[harmonic transition-state theory on r2SCAN+rVV10//rev-vdW-DF2] the reaction cyclo[CH(O)CHCHCHCH]* → (Cp)* + O* on Rh(211) (remark: the same calculation in rev-vdW-DF2 missed its lab check on barriers; the slab's lower magnetic state isn't used): log10(k1/s⁻¹), forward step, T = 200 °C = 7.6, log10(k1/s⁻¹), forward step, T = 300 °C = 8.6, log10(k1/s⁻¹), forward step, T = 400 °C = 9.2, log10 kb (s⁻¹ per site, unit coverages) at 300 °C = -0.5
[harmonic transition-state theory on r2SCAN+rVV10//rev-vdW-DF2] cleavage of adsorbed C2H4 into 2 surface-bound CH2 fragments on the silicon-terminated (011) surface of IrSi (unit cell with b < a < c) (remark: the same calculation in rev-vdW-DF2 missed its lab check on barriers): log10(k1/s⁻¹), forward step, T = 200 °C = -4.1, log10(k1/s⁻¹), forward step, T = 300 °C = -1.1, log10(k1/s⁻¹), forward step, T = 400 °C = 1.0, log10 kb (s⁻¹ per site, unit coverages) at 300 °C = -1.0, log10 of the probability of reaction per surface impingement from the gas at 300 °C = -6.0
[harmonic transition-state theory on optB88-vdW//rev-vdW-DF2] surface reaction CH3CH(CH3)OH_ads → CH3C(CH3)OH_ads + H_ads on single-crystal Cu(111) (remark: the same calculation in rev-vdW-DF2 missed its lab check on barriers; the saddle is mainly another motion than the bond's breaking): log10(k1/s⁻¹), forward step, T = 200 °C = -0.2, log10(k1/s⁻¹), forward step, T = 300 °C = 2.1, log10(k1/s⁻¹), forward step, T = 400 °C = 3.7, log10 kb (s⁻¹ per site, unit coverages) at 300 °C = 10.5, log10 of the probability of reaction per surface impingement from the gas at 300 °C = -9.0
[harmonic transition-state theory on rev-vdW-DF2] decomposition of adsorbed Ti(NH)F2 to adsorbed TiF2 and adsorbed NH on N/Ti-terminated TiN(100) (remark: this method missed its lab check on barriers; the barrier may be too low, as DFT didn't follow the whole path): log10(k1/s⁻¹), forward step, T = 200 °C = -14.2, log10(k1/s⁻¹), forward step, T = 300 °C = -9.6, log10(k1/s⁻¹), forward step, T = 400 °C = -6.4, log10 kb (s⁻¹ per site, unit coverages) at 300 °C = 6.1
[harmonic transition-state theory on optB88-vdW//rev-vdW-DF2] Al(C2H5)F* → Al(C2H5)* + F* on Al/Co-terminated CoAl(110) (remark: the same calculation in rev-vdW-DF2 missed its lab check on barriers): log10(k1/s⁻¹), forward step, T = 200 °C = 6.2, log10(k1/s⁻¹), forward step, T = 300 °C = 7.4, log10(k1/s⁻¹), forward step, T = 400 °C = 8.2, log10 kb (s⁻¹ per site, unit coverages) at 300 °C = 12.2
[harmonic transition-state theory on r2SCAN+rVV10//rev-vdW-DF2] the reaction SiFN(CH3)2* → SiN(CH3)2* + F* on Si-terminated hexagonal MoSi2(10-11) (remark: the same calculation in rev-vdW-DF2 missed its lab check on barriers): log10(k1/s⁻¹), forward step, T = 200 °C = 4.0, log10(k1/s⁻¹), forward step, T = 300 °C = 5.8, log10(k1/s⁻¹), forward step, T = 400 °C = 7.0, log10 kb (s⁻¹ per site, unit coverages) at 300 °C = 5.3
[harmonic transition-state theory on RPBE//rev-vdW-DF2] reaction Ru(cyclo[C(CHCH3)CHCHCHCH])(EtCp)* → Ru(EtCp)* + cyclo[C(CHCH3)CHCHCHCH]* on Ru(10-11) (remark: close to its periodic image, so may depend on the cell's size; no saddle, and the path may rise further): log10(k1/s⁻¹), forward step, T = 200 °C = 1.7, log10(k1/s⁻¹), forward step, T = 300 °C = 3.8, log10(k1/s⁻¹), forward step, T = 400 °C = 5.3, log10 kb (s⁻¹ per site, unit coverages) at 300 °C = -7.3
[harmonic transition-state theory on rev-vdW-DF2] the reaction Mo(NH)Cl3* + H* → Mo(NH)Cl2* + HCl* on Mo/N-terminated β-Mo2N(001) (remark: this method missed its lab check on barriers; the program warned about an electronic state; the saddle is mainly another motion than the bond's breaking): log₁₀(k1/s⁻¹), forward step, per site with θ = 1 for each adsorbed reactant, T = 200 °C = -14.8, log₁₀(k1/s⁻¹), forward step, per site with θ = 1 for each adsorbed reactant, T = 300 °C = -9.7, log₁₀(k1/s⁻¹), forward step, per site with θ = 1 for each adsorbed reactant, T = 400 °C = -6.0, log10 kb (s⁻¹ per site, unit coverages) at 300 °C = 7.7
[harmonic transition-state theory on r2SCAN+rVV10//rev-vdW-DF2] the reaction SiF2I* → SiF2* + I* on Si-terminated Mo3Si(110) (remark: the same calculation in rev-vdW-DF2 missed its lab check on barriers): log10(k1/s⁻¹), forward step, T = 200 °C = 9.7, log10(k1/s⁻¹), forward step, T = 300 °C = 10.2, log10(k1/s⁻¹), forward step, T = 400 °C = 10.6, log10 kb (s⁻¹ per site, unit coverages) at 300 °C = 11.5
[harmonic transition-state theory on RPBE//rev-vdW-DF2] surface reaction CH3CH2CH_ads → CH3CH2C_ads + H_ads on single-crystal Ni(111) (remark: the saddle is mainly another motion than the bond's breaking): log10(k1/s⁻¹), forward step, T = 200 °C = 11.9, log10(k1/s⁻¹), forward step, T = 300 °C = 12.0, log10(k1/s⁻¹), forward step, T = 400 °C = 12.2, log10 kb (s⁻¹ per site, unit coverages) at 300 °C = 6.7
[harmonic transition-state theory on rev-vdW-DF2] reaction SiN(CH3)2* + H* → HN(CH3)2* + Si* on Si/Ti-terminated C54-TiSi2(131) (axes a < b < c) (remark: this method missed its lab check on barriers): log₁₀(k1/s⁻¹), forward step, per site with θ = 1 for each adsorbed reactant, T = 200 °C = 2.4, log₁₀(k1/s⁻¹), forward step, per site with θ = 1 for each adsorbed reactant, T = 300 °C = 4.5, log₁₀(k1/s⁻¹), forward step, per site with θ = 1 for each adsorbed reactant, T = 400 °C = 5.9, log10 kb (s⁻¹ per site, unit coverages) at 300 °C = 3.4
[harmonic transition-state theory on rev-vdW-DF2] PH2* → PH* + H* on Co/Si-terminated CoSi(100) (remark: this method missed its lab check on barriers): log10(k1/s⁻¹), forward step, T = 200 °C = 10.6, log10(k1/s⁻¹), forward step, T = 300 °C = 11.1, log10(k1/s⁻¹), forward step, T = 400 °C = 11.4, log10 kb (s⁻¹ per site, unit coverages) at 300 °C = 9.2